DFT results

Within DFT (PBEsol), Ga2AgNaTe4 (I-4, tetragonal) (remark: doubtful: the cell and its end members may not have kept one structure) is found to have a mixing energy relative to AgGaTe2 and NaGaTe2 in the I-42d structure of 27.72 meV per atom.